Calculated properties

When HfTiSn2O8 (P3m1, no. 156) (+1.5% uniaxial strain along [0001]) is calculated with PBEsol, the hole conductivity effective mass (directional harmonic mean) is 2.939 m_e, the strain energy is 1.080 meV atom⁻¹ and the longitudinal stress in uniaxial tension (+) or compression (−) is 0.825 GPa. When a two-dimensional crystal of platinum diselenide (+1.2% uniaxial strain in its plane, at right angles to a shortest lattice vector) is calculated with GLLB-SC, the hole conductivity effective mass (directional harmonic mean) is 1.441 m_e. When Sr2MgWO6 (P4/mcc) is calculated with PBEsol (remark: doubtful), the hole conductivity effective mass (directional harmonic mean) is 1.369 m_e. We ran PBE on orthorhombic tantalum(V) nitride (-2.4% biaxial strain in the (001) plane) and found that its hole conductivity effective mass (directional harmonic mean) is 0.530 m_e, its strain energy is 23.86 meV atom⁻¹ and its mean in-plane stress σ_∥ (positive = tensile) is -12.31 GPa.